First-principles data

| Compound | Case | Theory | Remark | ε$_{vert}$(+1→0) − E$_{VBM}$(Si$_{0.75}$Ge$_{0.25}$) [eV] | Reorganisation energy released in charge state 0 after vertical charge transition from +1 [eV] | ε$_{vert}$(0→+1) − E$_{VBM}$(Si$_{0.75}$Ge$_{0.25}$) [eV] | Reorganisation energy released in charge state +1 after vertical charge transition from 0 [eV] | Configuration-coordinate difference ΔQ between the +1 and 0 charge states [amu^½ Å] |
|---|---|---|---|---|---|---|---|---|
| Si•(Si₂O) dangling bond near the SiO$_2$/Si$_{0.75}$Ge$_{0.25}$(001) interface with the Si$_{0.75}$Ge$_{0.25}$ held to the Si in-plane lattice | 0.8 Å into the Si0.75Ge0.25 from interface 2 | HSE06 | one site in one model; this method failed its lab check on Si and SiC | 0.60 | 0.29 | -0.16 | 0.47 | 3.0 |